DFT-r2SCAN run on Ti2AlN [P63/mmc], Sb diffusion via vacancies, substitutional on the Al site, paired with V_Al finished: local magnetic moment on Sb in the transition state = 0 μB, transition-state relaxation volume = 4.4 Å3, d_min(Sb-Al) at the TS = 2.82 Å, d_min(Sb-Ti) at the TS = 2.82 Å